First-principles data

compound & space group & system & theory & remark & result \\
\hline
the reaction Ni(dmap)* + H* → Ni* + Hdmap* on Al-terminated Ni2Al3(10-11) & - & Hdmap: 1-dimethylamino-2-propanol, dmap: 1-dimethylamino-2-propoxide & r²SCAN+rVV10//rev-vdW-DF2 & the same calculation in rev-vdW-DF2 missed its lab check; the saddle is only one stage's, and another may be higher; DFT didn't follow the whole path & transition-state energy relative to the separately adsorbed reactants 2.25 eV \\
SrO-terminated tetragonal SrTiO$_{3}$ (001), originally clean, after adsorbing 9.9 HF per square nanometre & - & 1.21 nm² cell & HSE06//r²SCAN+rVV10 & a rebuilt layer, which a real surface needn't reach & E$_{VBM}$ − E$_{vac}$ for the upper half of the slab -6.96 eV; CBM of the slab's upper half vs. vacuum -3.39 eV \\
MeOH adsorbed on fluorinated hexagonal La2O3(0001), with 15.0 F per nm² & - & coverage 0.83 per nm², intact & ωB97M-V//r²SCAN+rVV10 & not checked against measurements; one of several forms of this termination; the surface is metastable, as it has a lower form; a bond of the surface opens & adsorption energy (negative if bound) -0.85 eV \\
an extra Rh atom in amorphous LaAlO3 & - & charge 0, mean over cells' lowest sites & DD-PBE0 on r²SCAN geometries & not checked against measurements; a learned potential made the glass & insertion energy relative to an isolated Rh atom -2.01 eV \\
Ge(100)-(2×1), with one SH and one H on each dimer, and every SH on the same side of the row & - & Al atom (in C2H6Al; bonded to 2 C, and to 2 S of the surface) of the adsorbed product of the step S-H* + AlMe3 → S-AlMe2* + CH4, coverage 0.78 per nm² & r²SCAN ΔSCF on r²SCAN+rVV10 geometries & its lab check passed, but had no case like this; its calibration, in a metal, may not carry over; the product may have lower forms & Al 2p3/2 core-level binding energy (CLBE, from the surface's pre-adsorption vacuum level, aligned to one measured peak) 77.80 eV \\
cyclo[CCHCHCHCHCH] adsorbed on Si-terminated Mo5Si3(110) & - & - & rev-vdW-DF2 & - & shortest interfacial C–Mo bond, adsorbate C to surface Mo 2.27 Å; max. C-C bond length (adsorbate) 1.43 Å \\
tetragonal (P42/nmc) Hf0.25Zr0.75O2 with Sc on 12.5% of the cation sites and compensating vacancies on 3.12% of the O sites & - & stress-free, one quasi-random Zr21Hf7Sc4O62 cell & GGA-PBEsol & the same calculation in r2SCAN+rVV10 missed its lab check & relative energy (polar Pca2_1 phase = 0) -2.6 meV per formula unit \\
α-cristobalite SiO$_{2}$(101) surface with 4.9 single silanols/nm² & - & etch step (*CH2)SiF3 + HF(g) → *CH3 + SiF4(g) (HF breaking the last Si-C back bond), 1.63 nm² cell & HSE06-D3(BJ)//r²SCAN+rVV10 & - & calculated band gap of the thin slab before the reaction step, including surface states 7.75 eV; highest occupied orbital energy of the initial slab on the absolute vacuum scale -9.18 eV; lowest unoccupied orbital energy of the initial slab on the absolute vacuum scale -1.43 eV; calculated thin-slab band gap including surface states at the transition state 7.81 eV; calculated electronic band gap of the thin slab model at the end of the step, including surface states, with any evolved gas removed 7.57 eV; E$_{HOMO}$ of the reacted slab (E$_{vac}$ = 0, any gas product removed) -8.83 eV \\
the reaction Ti(N(CH3)2)2(Cp)* → Ti(N(CH3)2)2* + (Cp)* on Si/Ti-terminated C54-TiSi2(131) (axes a < b < c) & - & - & harmonic transition-state theory on RPBE//rev-vdW-DF2 & - & decadic logarithm of the forward rate coefficient in s⁻¹ at 200 °C -7.5; decadic logarithm of the forward rate coefficient in s⁻¹ at 300 °C -3.8; decadic logarithm of the forward rate coefficient in s⁻¹ at 400 °C -1.2; 300 °C reverse rate constant per site at unit coverages, log10(k/s⁻¹) -13.7 \\
amorphous multicomponent oxide with In, Ga and Zn cations in a mole ratio of 1:2:1 & - & Ga atom (bonded to 4 O; 3.60 Å from the defect) at an O vacancy holding one H (charge +1; as H on metal; the missing O was bonded to 1 In and 2 Ga; nearest metals Ga at 1.6 Å, Ga at 2.8 Å, In at 2.8 Å, In at 2.9 Å and Zn at 3.2 Å) & HSE06 on r²SCAN geometries & such values missed their lab check; a learned potential made the glass & ⁷¹Ga C_Q 33.0 MHz \\
Al(111) with adsorbed N$_{2}$ and no other surface species or termination layer & - & coverage 0.91 per nm², intact & vdW-DF2 & the same calculation in r2SCAN+rVV10 missed its lab check & adsorption energy (negative if bound) -0.10 eV \\
hydroxylated bixbyite In2O3(111), with 3.4 bridging OH per nm² & - & reaction O-H* + SnBr4 → O-SnBr3* + HBr (first ligand exchange), 1.78 nm² cell & RPBE//r²SCAN+rVV10 & not checked against measurements & reactant adsorption energy (negative if bound) 0.06 eV; energy of reaction between isolated reactants and isolated products 1.15 eV; reaction energy from separated reactants to separated products, best site found 0.58 eV; energy change from separated reactants to products still adsorbed on the surface 1.04 eV; desorption energy of the volatile product 0.10 eV \\
Si3≡C• dangling bond near the SiO$_{2}$/4H-SiC polar-face interfaces, model 4 & - & 0.7 Å into the 4H-SiC from interface 2, the C face, (000-1), of 4H-SiC against SiO2, total charge 0, reaction: C• + H2 → C-H + H & LC-ωPBE & one path at one site in one model; the same calculation in HSE06 missed its lab check & energy of the initial state with respect to the neutral dangling bond plus free H$_{2}$ 0.08 eV; saddle-point energy relative to the neutral dangling bond and H$_{2}$ at infinite separation 0.55 eV; final-state energy, E$_{FS}$, with the bare neutral dangling bond and H$_{2}$ in the gas phase as the energy zero 0.04 eV; ΔE of reaction, isolated reactants to isolated products -0.02 eV \\
platinum adatom on free-standing single-layer 1T-PtS$_{2}$ & - & - & r²SCAN+rVV10 & - & stable charge state at midgap Fermi level 0.00 e \\
CoAl(110) slab with one Nb atom substituted at the Co site 0.2 Å below its Al/Co-terminated surface & - & - & rev-vdW-DF2 & - & vertical offset of Nb above the highest atoms of the clean substrate 0.17 Å; Nb displacement from the ideal lattice site 0.37 Å; distance from the niobium atom to its nearest aluminum neighbor 2.63 Å; distance from the niobium atom to its nearest cobalt neighbor 2.71 Å; QTAIM charge of Nb -0.07 e; maximum host-atom displacement Δr$_{max}$ 0.22 Å \\
amorphous multicomponent oxide with In, Ga and Zn cations in a mole ratio of 5:1:3 & - & In atom (with a share of the trapped electrons; neighbours O at 2.14, 2.19, 2.24 and 2.25 Å; nearest metal In at 2.91 Å; 2.26 Å from the defect) at an O vacancy holding one H (charge -1; as H on metal; the missing O was bonded to 2 In and 2 Zn; nearest metals Zn at 1.7 Å, Zn at 2.0 Å, In at 2.3 Å, In at 2.4 Å and Ga at 3.5 Å) & HSE06 ΔSCF on r²SCAN geometries & not checked against measurements; a learned potential made the glass; it may ionize in a larger cell; metals trap two of the electrons, and in HSE06 such forms are almost never as stable as charge +1; without the cell's charged background, about 0.2 eV higher per unit of positive charge & XPS chemical shift ΔE$_{b}$ of the In 3d level relative to its mean in the defect-free film -0.19 eV \\
additional titanium atom in the amorphous AlN matrix & - & charge +2, Fermi level at mid-gap, mean over cells' lowest sites & HSE06 on r²SCAN geometries & not checked against measurements; a learned potential made the glass & insertion energy relative to an isolated Ti atom -4.34 eV \\
gas-phase conversion of Si(OCH$_{3}$)$_{4}$ to SiCl(OCH$_{3}$)$_{3}$ via protonolysis by HCl with release of CH$_{3}$OH & - & - & ωB97X-D3(BJ) & - & distance between the Si and O atoms of the reacting bond in the first reactant 1.63 Å; Mayer bond order of the first reactant's reacting silicon–oxygen bond 1.21; Hirshfeld charge q_Si in reactant 1 0.55 e; bond distance d(H–Cl) (reactant 2, reacting bond) 1.28 Å; Mayer's bond order for the reacting hydrogen-chlorine bond in the second-listed reactant 0.99 \\
reaction SiHCl3* → SiHCl2* + Cl* on Ni-terminated δ-Ni2Si(100) (axes b < a < c) precovered with 5.7 Cl per nm² & - & 1.05 nm² cell & optB88-vdW//rev-vdW-DF2 & the same calculation in rev-vdW-DF2 missed its lab check on clean surfaces' barriers; the barrier may be too high, as the path starts above the reactants' lowest state & E$_{a}$ from the adsorbed reactant 0.86 eV; transition-state energy referenced to the vapor-phase reactant -0.07 eV; change in apparent activation energy relative to the clean surface, both measured from the gas phase 1.17 eV \\
HfZrO4 & Pc & S on O's site, on the O site with 2 Hf + 1 Zr neighbours at a mean 2.11 Å, net spin 1 μB at charge +1 and 0 μB at charge 0 & r²SCAN & one charge is never the lowest (negative U); the host also self-traps holes; from an extrapolated curve; such barriers missed their lab check, and real ones can be far lower & hole capture barrier E$_{b}$ (classical, CCD, initial charge state q = 0) 0.00 eV \\
gaseous SF & - & name: sulfur monofluoride & binary-encounter-Bethe (BEB) theory on G0W0 levels//ωB97X-D3(BJ) & not checked against measurements & electron-impact ionization rate constant (Maxwellian EEDF, T$_{e}$ = 2 eV) 1.1e-16 m³/s; electron-impact ionization rate constant (Maxwellian EEDF, T$_{e}$ = 3 eV) 8.7e-16 m³/s; electron-impact ionization rate constant (Maxwellian EEDF, T$_{e}$ = 5 eV) 5.6e-15 m³/s; electron-impact ionization rate constant (Maxwellian EEDF, T$_{e}$ = 10 eV) 2.9e-14 m³/s \\
m-HfO$_{2}$ (-101) slab in vacuum (P21/c, 8 cation layers) & - & with 3 H2O taken up on each face per 35 Å² cell & r²SCAN+rVV10 & not checked against measurements & ⟨d$_{M}$–O⟩ for surface μ_3-O 2.08 Å; mean net Bader charge of surface O coordinated to 3 metal atoms -1.29 e; mean cation–OH bond distance for 1-fold coordinated OH at the surface 2.09 Å; mean Bader charge q$_{B}$ of surface OH ligands bound to 1 metal centre -0.68 e; average bond length d$_{avg}$ between surface OH and its 2 coordinating cations 2.12 Å; mean Bader charge q$_{B}$ of surface OH species shared by 2 metal centres -0.67 e \\
isolated aluminum atom adsorbed on pristine monoclinic ZrO$_{2}$(-111) & - & - & rev-vdW-DF2 & the same calculation in r2SCAN+rVV10 missed its lab check on barriers & E$_{a}$ for hopping along the fast-diffusion direction 0.814 eV; activation energy for surface diffusion by hopping, second-lowest-barrier direction 0.954 eV \\
extra W atom in organosilicate glass (SiCOH) with CH$_{2}$ as a quarter of its bridges & - & charge 0, mean over cells & DD-PBE0 on r²SCAN geometries & not checked against measurements; the glass is a bond-switching model; an electronic state is unsure; a saddle is unconfirmed; a lower path may be missing & barrier for 10 Å migration out of its deepest site 3.81 eV \\
zinc-blende InP & No. 216 & calcium hopping between interstitial positions, path: the lowest for long-range travel, charge +2 & r²SCAN & a rival form or path lies close; this method missed its lab check & activation energy for migration under hydrostatic strain, volume change -1.5% 1.369 eV; activation energy for migration under hydrostatic strain, volume change +1.5% 1.331 eV; E$_{m}$ at -2% biaxial (001) in-plane strain, most favourable orientation 1.360 eV; E$_{m}$ at +2% biaxial (001) in-plane strain, most favourable orientation 1.315 eV; minimum hopping barrier among orientations at ε = -1% under uniaxial stress σ ∥ [110] 1.318 eV; minimum hopping barrier among orientations at ε = +1% under uniaxial stress σ ∥ [110] 1.308 eV \\
4H-SiC & No. 186 & defect pair of chlorine substituting for carbon and gallium substituting for silicon, 4H polytype, charge -1, spin 1/2, on the hexagonal site of C and the hexagonal site of Si, about C1 symmetry, nucleus: Ga with 3 C at 1.93 to 1.94 Å and 1 Cl at 2.32 Å, part of the defect, 3.83 Å from the atom with the most spin & HSE & the isotropic part lacks core polarization & ⁶⁹Ga principal hyperfine coupling constant (smallest in magnitude) -0.32 MHz; middle principal value of A(⁶⁹Ga) by magnitude -0.48 MHz; gallium-69 hyperfine parameter along the principal axis of strongest coupling -0.56 MHz \\
zinc-blende CdTe & F-43m & P on Te's site next to P on Te's site, charge +2, C1 symmetry, local vibrational mode: the 7th highest of 7 found about its light atoms & r²SCAN & may lie within the host's longitudinal optical band & mode KE fraction on one Cd at 2.60 Å from defect P (lower of 2 values) 0.05 \\
fivefold site on the (01-12) surface of GaF$_{3}$ & - & reaction Ga(CO)* + CO(g) → Ga(CO)2* at a top Ga atom (originally bonded to 5 F), 2.01 nm² cell & RPBE//r²SCAN+rVV10 & not checked against measurements; a state may be metastable & reaction energy of the ligand uptake step 1.11 eV \\
beta-Ga$_{2}$O$_{3}$ & - & vanadium substituting for gallium, charge 0, spin 1, on the Ga site with 6 O at a mean 2.00 Å, about Cs symmetry, nucleus: O with 2 Ga at 1.84 Å and 1 V at 1.95 Å, 1.95 Å from the atom with the most spin & HSE & - & ¹⁷O principal hyperfine coupling constant (smallest in magnitude) 1.60 MHz; principal component of A(¹⁷O) with the second-largest magnitude 3.54 MHz; principal component of A(¹⁷O) with the largest absolute value 6.90 MHz; core-polarisation term of the isotropic ¹⁷O HFCC -0.91 MHz \\
amorphous In-Ga-Zn oxide (In:Ga:Zn = 1:3:6) & - & hydroxyl's O at interstitial H (charge +1) & r²SCAN & such values missed their lab check; a learned potential made the glass; some sites aren't minima in HSE06; some sites include a lasting rearrangement of the glass & average magnitude of C_Q = e²qQ/h for ¹⁷O across 31 sites 5.36 MHz; smallest magnitude of C_Q = e²qQ/h for ¹⁷O among 31 sites 2.62 MHz; upper end of the range of ¹⁷O C_Q magnitudes across 31 sites 7.36 MHz; 1σ variation over 31 sites in the unsigned ¹⁷O NMR quadrupolar coupling C_Q 1.25 MHz; mean abs(C_Q) of ¹⁷O bonded to 1 Ga and 1 Zn (7 sites) 6.09 MHz; mean abs(C_Q) of ¹⁷O bonded to 1 Ga and 2 Zn (3 sites) 5.40 MHz \\
amorphous gallium zinc oxide with an atomic Ga:Zn ratio of 5:1 & - & Ga atom (bonded to 4 O; 3.39 Å from the defect) at interstitial H (charge -1; as H on metal; nearest metals Ga at 1.7 Å, Zn at 1.7 Å, Ga at 3.0 Å, Ga at 3.1 Å and Ga at 3.2 Å) & HSE06 on r²SCAN geometries & such values missed their lab check; a learned potential made the glass; usually not the lowest form at this charge; includes a lasting rearrangement of the glass & ⁷¹Ga C_Q -22.5 MHz \\
amorphous SiO2 between Ru(0001) electrodes with 1.1 more O per nm² & - & O atom (bonded to 1 Si at 1.60 Å and 1 Ti at 1.85 Å with an angle of 140°; bonded to the added Ti; 3.4 Å into the amorphous SiO2 from the electrode's outer plane) at Ti on Si's site (2.6 Å into the amorphous SiO2 from the electrode's outer plane) in a stack & r²SCAN ΔSCF & atoms' shifts narrowly missed their lab check; one small model of the interface; the shift's zero is unsure by a few tenths of an eV & shift in the oxygen 1s core-electron binding energy from its mean between 3 and 5.5 Å from the metal in defect-free amorphous SiO$_{2}$ -1.48 eV \\